First-principles data

Formula, Symmetry, System, Functional, Result, measured
orthorhombic AlMo2B2, #59, -, r2SCAN, cell volume per atom 11.1 Å^3/atom, -
trigonal LiTlBaMgP2O12S, #147, (0001)-oriented surface, r²SCAN+rVV10, surface formation energy 0.14 J m⁻², -
tetragonal Co2YB2, #139, -, r2SCAN, formation energy per atom -0.52 eV per atom, -
cubic In15Au17Zr16, #217, -, r2SCAN, total magnetic moment per atom 0.00 μB/atom, -
cubic Mg6PbSe8, #225, -, r²SCAN+rVV10, cell volume per atom 21.9 Å^3/atom, -
monoclinic GaBeAgTe3, #9, -, r²SCAN+rVV10, formation energy per atom -0.33 eV per atom, -
zinc blende GaAs, #216, -, r2SCAN, formation energy per atom -0.45 eV per atom, "formation enthalpy -74.1 kJ/mol (zincblende, 298.15 K)"
monoclinic BiGeSe2I, #12, -, r²SCAN+D4, total magnetic moment per atom 0.00 μB/atom, -
orthorhombic ThTe2, #62, -, r²SCAN+rVV10, computed energy gap 0.31 eV, -
monoclinic TcTi15Pb8O39N, #8, -, r²SCANh, bandgap calculated with spin–orbit coupling (SOC) 2.02 eV; crystal density 5.90 g/cm^3; decomposition energy (negative if stable) 71 meV/atom, -
orthorhombic FeCr11Si24, #21, -, HSE06, computed energy gap 0.59 eV, -
tetragonal V4SiSb2, #140, -, PBEsol, shear modulus 86 GPa; Young's modulus 212 GPa, -
rhombohedral Ti5CN3, #146, -, r2SCAN, crystal density 5.08 g/cm^3; decomposition energy (negative if stable) 33 meV/atom; cohesive energy of the solid 6.64 eV per atom; total DOS at the Fermi energy 0.46 per eV per atom, -
orthorhombic InIrLa, #62, -, r2SCAN, formation energy per atom -0.78 eV per atom, -
NbNi4As2, P42/mnm, -, r2SCAN, total magnetic moment per atom 0.00 μB/atom, -
Ga3Ge2As3, I213, -, r²SCAN+rVV10, computed energy gap 0.00 eV, -
orthorhombic GaAg2LaS4, #23, -, r2SCAN, total magnetic moment per atom 0.00 μB/atom, -
cubic AcP, #225, -, r²SCAN+rVV10, incompressibility 71 GPa, -
NdGaN2, I-42d, (211) surface, r2SCAN, surface formation energy 1.43 J m⁻², -
Na2Mg5Al18O32F2, R-3m, -, r2SCAN, crystal density 3.22 g/cm^3; decomposition energy (negative if stable) 29 meV/atom; cohesive energy of the solid 6.07 eV per atom, -
monoclinic Sc11Te16, #12, -, r²SCAN+rVV10, formation energy per atom -1.42 eV per atom, -
tetragonal CuAgI2, #122, "(110)-oriented surface, slab: large", r2SCAN, hydrogen adsorption energy calculated with the r²SCAN functional 0.68 eV; r²SCAN adsorption energy of CO -0.83 eV; r²SCAN adsorption energy difference ΔE_H − ΔE_CO 1.50 eV, -
hexagonal Sn3Zr3Mg2N, #193, -, r2SCAN, total magnetic moment per atom 0.00 μB/atom, -
hexagonal InHg3Na2, #187, -, r²SCAN+rVV10, crystal density 8.95 g/cm^3; decomposition energy (negative if stable) -3 meV/atom; cohesive energy of the solid 1.45 eV per atom; total DOS at the Fermi energy 0.28 per eV per atom, -